First-principles data

a-Al2O3-coated a-InGaZn4O7, O atom (bonded to 3 Al at 1.92 to 2.09 Å and 1 In at 2.04 Å; bonded to the added In; 1.9 Å into the amorphous Al2O3 from the interface) at In on Al's site (charge 0; 2.1 Å into the amorphous Al2O3 from the interface) in a stack
functional: PBEsol ΔSCF on HSE06 geometries
remark: atoms' shifts narrowly missed their lab check; one small model of the interface
O 1s core-level shift (CLS) referenced to the same atom in the defect-free cell: -0.11 eV
contribution of initial-state effects to the oxygen 1s XPS shift compared with the same atom without the defect: 0.21 eV
O 1s ΔBE, final-state part (with defect minus without, same atom): -0.32 eV

orthorhombic Hf0.5Zr0.5O2(100) on amorphous Al2O3, O atom (bonded to 3 Al at 1.81 to 1.83 Å; 2.6 Å from the defect's centre; 2.3 Å into the amorphous Al2O3 from the interface) at an O vacancy (charge +2; at the interface) in a stack
functional: PBEsol ΔSCF on HSE06 geometries
remark: atoms' shifts narrowly missed their lab check; one small model of the interface; the alloy is an ordered stand-in
O 1s core-level shift (CLS) referenced to the same atom in the defect-free cell: 0.76 eV
contribution of initial-state effects to the oxygen 1s XPS shift compared with the same atom without the defect: 0.87 eV
O 1s ΔBE, final-state part (with defect minus without, same atom): -0.11 eV

GeO2 on (001)-oriented Ge, O atom (bonded to 1 H at 0.96 Å and 1 Ge at 1.73 Å with an angle of 117°; bonded to the added H; 2.0 Å into the amorphous GeO2 from the interface) at interstitial H (charge -1; 2.6 Å into the amorphous GeO2 from the interface) in a stack
functional: PBEsol ΔSCF on HSE06 geometries
remark: atoms' shifts narrowly missed their lab check; one small model of the interface; atoms move off their sites; the H stays a proton, with its electrons on the stack's own atoms
core-level shift (CLS) of O 1s from its mean binding energy inside the pristine (defect-free) amorphous GeO2: 0.29 eV
O 1s core-level shift in the initial-state approximation, relative to the average for atoms inside the amorphous GeO2 in the absence of the defect: -0.01 eV
core-hole screening part of the oxygen 1s XPS peak shift from the mean position inside the defect-free amorphous GeO2 layer: 0.30 eV

AlN(0001), with three F for every four top Al atoms, O atom (bonded to C) of intact adsorbed CO, coverage 1.00 per nm²
functional: PBEsol ΔSCF on r2SCAN+rVV10 geometries
remark: not checked against measurements; the slab has an unscreened polarization field; a bond of the surface opens; less sure, as electrons probably drifted into a level that the hole pulls down
O 1s binding energy shift relative to O bonded to C in gas-phase CO: -1.25 eV

hydroxylated (0001) surface of hexagonal La2O3 with 10.0 OH groups per nm², surface O atom (bonded to 3 La, and to B of the adsorbate; 0.8 Å below the adsorbate-free surface's top heavy atom) beside reacted B2H6 (rearranged), adsorption density 0.83 nm⁻²
functional: r2SCAN ΔSCF on r2SCAN+rVV10 geometries
remark: its lab check passed, but had no case like this; one of several forms of this termination; the surface is metastable, as it has a lower form; the substrate's O line converged slowly; other products may be lower; a little less sure, as it converged slowly
XPS chemical shift of O 1s from the substrate component: 1.75 eV
relaxation contribution to the O 1s chemical shift with respect to the substrate peak: 0.87 eV

amorphous ternary oxide containing gallium and zinc in a mole ratio of 1 to 2, O atom (neighbours Zn at 1.88 Å (which has 4 O), Zn at 1.98 Å (2 O), Zn at 2.01 Å (4 O), Zn at 2.12 Å (4 O); 3.12 Å from the defect) at an O vacancy with one H 2.6 Å away (charge -1; as H on metal; the missing O was bonded to 4 Zn; the metals nearest to the vacant site are Zn at 1.5 Å, Zn at 1.6 Å, Zn at 1.8 Å, Zn at 2.1 Å and Zn at 3.5 Å)
functional: HSE06 ΔSCF on r2SCAN geometries
remark: not checked against measurements; a learned potential made the glass; metals trap two of the electrons, and in HSE06 such forms are almost never as stable as charge +1; without the cell's charged background, about 0.2 eV higher per unit of positive charge
core-electron binding energy shift ΔCEBE of O 1s from the O mean in the defect-free film: 0.12 eV

a-Al2O3-coated a-In3GaZn2O8, O atom (bonded to 3 Al at 1.79 to 1.82 Å; 5.3 Å into the amorphous Al2O3 from the interface) in a stack
functional: r2SCAN ΔSCF on HSE06 geometries
remark: atoms' shifts narrowly missed their lab check; one small model of the interface
O 1s core-level shift with respect to the mean binding energy in the a-Al2O3 interior: 0.04 eV

a-HfO2-coated a-InGaZn4O7, O atom (bonded to 3 Hf at 2.02 to 2.23 Å; 0.6 Å from the defect's centre; 3.7 Å into the amorphous HfO2 from the interface) at an O vacancy (charge +2; 3.7 Å into the amorphous HfO2 from the interface) in a stack
functional: HSE06 ΔSCF
remark: atoms' shifts narrowly missed their lab check; one small model of the interface; includes a wider rearrangement of the stack; atoms move off their sites; the defect has rebonded away from its first site
core-level shift (CLS) of O 1s from its mean binding energy inside the pristine (defect-free) amorphous HfO2: 0.67 eV

amorphous 3:2:1 indium-gallium-zinc oxide, O atom (of a hydroxyl; neighbours Zn at 2.01 Å (which has 4 O), Ga at 2.03 Å (5 O), Zn at 2.12 Å (4 O); H at 0.992 Å; 0.99 Å from the defect) at interstitial H (charge +1; as a hydroxyl; nearest metals Ga at 2.4 Å, Zn at 2.4 Å, Zn at 2.6 Å, In at 2.6 Å and In at 2.7 Å)
functional: HSE06 ΔSCF on r2SCAN geometries
remark: a learned potential made the glass; without the cell's charged background, about 0.2 eV higher per unit of positive charge
core-electron binding energy shift ΔCEBE of O 1s from the O mean in the defect-free film: 0.87 eV

a-Al2O3-coated a-SiO2, O atom (bonded to 1 H at 0.96 Å and 1 Si at 1.61 Å with an angle of 117°; bonded to the added H; 1.8 Å into the amorphous SiO2 from the interface) at interstitial H (charge +1; 2.3 Å into the amorphous SiO2 from the interface) in a stack
functional: PBEsol ΔSCF on HSE06 geometries
remark: atoms' shifts narrowly missed their lab check; one small model of the interface; includes a wider rearrangement of the stack; includes this model's interface dipole
core-level shift (CLS) of O 1s from its mean binding energy inside the pristine (defect-free) amorphous Al2O3: 0.86 eV
O 1s core-level shift in the initial-state approximation, relative to the average for atoms inside the amorphous Al2O3 in the absence of the defect: 0.15 eV
core-hole screening part of the oxygen 1s XPS peak shift from the mean position inside the defect-free amorphous Al2O3 layer: 0.71 eV

amorphous 1:3:2 indium-gallium-zinc oxide, O atom (neighbours Ga at 1.86 Å (which has 4 O), Ga at 1.92 Å (4 O), In at 2.12 Å (5 O); 2.67 Å from the defect) at an O vacancy holding one H (charge +1; as H on metal; the missing O was bonded to 2 In, 1 Ga and 1 Zn; nearest metals In at 2.0 Å, Zn at 2.1 Å, In at 2.4 Å, Ga at 3.0 Å and Ga at 3.3 Å)
functional: HSE06 ΔSCF on r2SCAN geometries
remark: not checked against measurements; a learned potential made the glass; without the cell's charged background, about 0.2 eV higher per unit of positive charge
core-electron binding energy shift ΔCEBE of O 1s from the O mean in the defect-free film: 0.72 eV

amorphous ternary oxide containing indium and zinc in a mole ratio of 1 to 5, O atom (neighbours Zn at 1.98 Å (which has 4 O), Zn at 1.98 Å (4 O), In at 2.18 Å (6 O), In at 2.18 Å (6 O)), melt-quench model no. 3, without defects
functional: r2SCAN ΔSCF
remark: not checked against measurements; a learned potential made the glass
core-electron binding energy shift ΔCEBE of O 1s from the O mean in the defect-free film: 0.01 eV

amorphous HfO2 capacitor with Ti3AlC(001) electrodes, O atom (bonded to 1 Ti at 2.01 Å and 2 Hf at 2.02 to 2.16 Å; 2.8 Å from the defect's centre; 2.2 Å into the amorphous HfO2 from the electrode's outer plane) at C on O's site (0.4 Å outside the electrode's outer plane) in a stack
functional: PBEsol ΔSCF on r2SCAN geometries
remark: atoms' shifts narrowly missed their lab check; one small model of the interface; includes a wider rearrangement of the stack; atoms move off their sites; the stack's own moments are left out
O 1s core-level shift (CLS) referenced to the same atom in the defect-free cell: -0.39 eV
contribution of initial-state effects to the oxygen 1s XPS shift compared with the same atom without the defect: -0.33 eV
O 1s ΔBE, final-state part (with defect minus without, same atom): -0.06 eV

MgO, complex formed by gallium replacing magnesium and an interstitial hydrogen atom, charge -2, atom: O with 5 Mg at 1.90 to 2.24 Å and 1 Ga at 2.32 Å, 2.1 Å from the defect
functional: r2SCAN ΔSCF
remark: such values missed their lab check
EB(O 1s) − EB(O 1s, perfect crystal): -2.06 eV
O 1s BE shift due to initial-state effects, relative to the perfect lattice: -1.66 eV
final-state term of the O 1s CLS (referenced to the defect-free bulk): -0.40 eV

bare In0.5Ga0.5As(110) surface, O atom (bonded to 2 O) of intact adsorbed O3, adsorption density 0.69 nm⁻²
functional: HSE06 ΔSCF on r2SCAN+rVV10 geometries
remark: not checked against measurements; the alloy is an ordered stand-in; at best metastable, as a reacted form is lower; less sure, as electrons probably drifted into a level that the hole pulls down
ΔEB(O 1s) vs. gaseous O3 (O bonded to 2 O): -9.35 eV

4H-SiC substrate with its polar faces covered by nitrided SiO2, O atom (bonded to 3 Si at 1.75 to 1.76 Å; 4.2 Å from the defect's centre; 3.1 Å into the amorphous SiO2 from the interface at the Si face (0001) of 4H-SiC) at an O vacancy (charge +2; 5.4 Å into the amorphous SiO2 from the interface at the C face (000-1) of 4H-SiC) in a stack
functional: HSE06 ΔSCF
remark: atoms' shifts narrowly missed their lab check; one small model of the interface; not converged with the cell's size
O 1s core-level shift (CLS) referenced to the same atom in the defect-free cell: 2.68 eV